{"formula": "IrLaSi", "sg": "No. 198", "xc": "r²SCAN", "wavelength of the dip in reflectivity [nm]": 400, "R at the reflectance dip [%]": 43}
{"formula": "Ti3Ru4Al", "sg": "Pmmm", "xc": "r²SCAN", "formation energy per atom [eV per atom]": -0.85}
{"formula": "NiCo2Y3", "sg": "No. 123", "xc": "r²SCAN", "formation energy per atom [eV per atom]": -0.18}
{"formula": "AlFe2Ca", "sg": "No. 51", "xc": "r²SCAN", "principal EFG component Vzz at the Ca site [×10²¹ V/m²]": 1.15, "Ca-site field-gradient asymmetry parameter": 0.41, "Ca quadrupolar coupling magnitude [MHz]": 1.13, "highest NQR transition frequency for Ca [MHz]": 0.238, "principal EFG component Vzz at the Al site [×10²¹ V/m²]": 1.58, "Al-site field-gradient asymmetry parameter": 0.31}